Simulation summary

According to r2SCAN, LaMgIrO6 (P312) (remark: has imaginary modes; without LO-TO splitting) has a highest optical phonon frequency at Γ of 759 cm^-1.
At the r2SCAN level, Ag3 In2 O12 P3 (C2/c) (at 300 K) shows a phonon frequency at which cumulative κ$_{lat}$ reaches 50% of the total of 72 cm^-1 and a phonon frequency at which cumulative κ$_{lat}$ reaches 90% of the total of 350 cm^-1.
According to r²SCAN+rVV10, Ce1 K1 Se4 (P4/nbm) (at 300 K) has a phonon frequency at which cumulative κ$_{lat}$ reaches 50% of the total of 46 cm^-1 and a phonon frequency at which cumulative κ$_{lat}$ reaches 90% of the total of 102 cm^-1.
At the r2SCAN level, In3 S8 Sc3 Ti1 (R-3m) (remark: has imaginary modes; without LO-TO splitting) shows a highest optical phonon frequency at Γ of 338 cm^-1.
According to r²SCAN+rVV10, Ag1 Bi1 Ca1 Sr1 (F-43m) has a per-axis rms displacement of Sr atoms from equilibrium at 0 K of 0.047 angstrom, a per-axis rms displacement of Ca atoms from equilibrium at 0 K of 0.059 angstrom, a per-axis rms displacement of Ag atoms from equilibrium at 0 K of 0.057 angstrom and a per-axis rms displacement of Bi atoms from equilibrium at 0 K of 0.038 angstrom.
At the r²SCAN+rVV10 and r²SCAN level, Cd1 Mg4 Te5 (P3m1) (remark: signs depend on the cell's orientation) shows a piezoelectric charge coefficient d15 of 9.2 pC/N, a piezoelectric charge coefficient d22 of 0.2 pC/N, a piezoelectric charge coefficient d31 of 3.3 pC/N and a piezoelectric charge coefficient d33 of -6.6 pC/N.
At the r²SCAN+U level, suzukiite (BaVSi$_{2}$O$_{7}$) shows an rms displacement of Ba along the a axis at 298 K of 0.075 angstrom, a root mean square displacement (RMSD) of Ba along the crystallographic b axis at 298 K of 0.089 angstrom, a r.m.s. amplitude of thermal vibration of Ba along the c-axis at T = 298 K of 0.072 angstrom, an rms displacement of V along the a axis at 298 K of 0.061 angstrom, a root mean square displacement (RMSD) of V along the crystallographic b axis at 298 K of 0.081 angstrom and a r.m.s. amplitude of thermal vibration of V along the c-axis at T = 298 K of 0.063 angstrom.
According to HSE06 + SOC, n-type conduction in Ba1 Ca1 O6 Sr1 W1 (P-1) has a peak thermoelectric power factor per relaxation time at 300 K of 14 ×10¹⁰ W/(m K² s), a peak thermoelectric power factor per relaxation time at 600 K of 36 ×10¹⁰ W/(m K² s) and a peak thermoelectric power factor per relaxation time at 900 K of 50 ×10¹⁰ W/(m K² s).
At the r2SCAN level, calcium dioxide (C2/c) shows an O–O nearest-neighbor distance of 1.49 angstrom and a Ca–O nearest-neighbor distance of 2.39 angstrom.
At the r²SCAN + SOC level, holes in NASICON-type SrTi$_{4}$(PO$_{4}$)$_{6}$ (remark: The holes are so heavy that they may hop rather than move in bands, which the calculation assumes) shows a thermoelectric power (TEP) at 600 K with doping of 1e+18 per cubic centimetre of 815 uV/K, a thermoelectric power (TEP) at 600 K with doping of 1e+19 per cubic centimetre of 616 uV/K, a thermoelectric power (TEP) at 600 K with doping of 1e+20 per cubic centimetre of 418 uV/K and a thermoelectric power (TEP) at 600 K with doping of 1e+21 per cubic centimetre of 216 uV/K.
According to r²SCAN + SOC, holes in sodium hexafluorogallate (P2$_{1}$/c) (remark: The holes are so heavy that they may hop rather than move in bands, which the calculation assumes) has a thermoelectric power (TEP) at 600 K with doping of 1e+18 per cubic centimetre of 904 uV/K, a thermoelectric power (TEP) at 600 K with doping of 1e+19 per cubic centimetre of 706 uV/K, a thermoelectric power (TEP) at 600 K with doping of 1e+20 per cubic centimetre of 508 uV/K and a thermoelectric power (TEP) at 600 K with doping of 1e+21 per cubic centimetre of 310 uV/K.
According to r²SCAN+U, α-dicobalt diphosphate has a mean phonon frequency ⟨ω⟩ for Co atoms of 196 cm^-1, a mean phonon frequency ⟨ω⟩ for P atoms of 645 cm^-1 and a mean phonon frequency ⟨ω⟩ for O atoms of 525 cm^-1.
According to PBEsol+U, Ba3 Ca1 Ir1 O6 (R-3c) has a static ε$_{r}$ of 16.3.
According to r²SCAN + SOC, holes in potassium nickel(IV) periodate (P312) (remark: The holes are so heavy that they may hop rather than move in bands, which the calculation assumes) has a thermoelectric power (TEP) at 900 K with doping of 1e+18 per cubic centimetre of 825 uV/K, a thermoelectric power (TEP) at 900 K with doping of 1e+19 per cubic centimetre of 633 uV/K, a thermoelectric power (TEP) at 900 K with doping of 1e+20 per cubic centimetre of 434 uV/K and a thermoelectric power (TEP) at 900 K with doping of 1e+21 per cubic centimetre of 236 uV/K.
According to HSE06 + SOC, n-type conduction in Nb3 O24 P6 Rh1 (R3) (remark: The electrons are so heavy that they may hop rather than move in bands, which the calculation assumes) has a thermoelectric power (TEP) at 900 K with doping of 1e+18 per cubic centimetre of -796 uV/K, a thermoelectric power (TEP) at 900 K with doping of 1e+19 per cubic centimetre of -598 uV/K, a thermoelectric power (TEP) at 900 K with doping of 1e+20 per cubic centimetre of -399 uV/K and a thermoelectric power (TEP) at 900 K with doping of 1e+21 per cubic centimetre of -199 uV/K.
According to r2SCAN, Pt2NiGe (Fmmm) has an rms displacement of Pt along the a axis at 298 K of 0.083 angstrom, a root mean square displacement (RMSD) of Pt along the crystallographic b axis at 298 K of 0.075 angstrom, a r.m.s. amplitude of thermal vibration of Pt along the c-axis at T = 298 K of 0.074 angstrom, an rms displacement of Ni along the a axis at 298 K of 0.076 angstrom, a root mean square displacement (RMSD) of Ni along the crystallographic b axis at 298 K of 0.088 angstrom and a r.m.s. amplitude of thermal vibration of Ni along the c-axis at T = 298 K of 0.091 angstrom.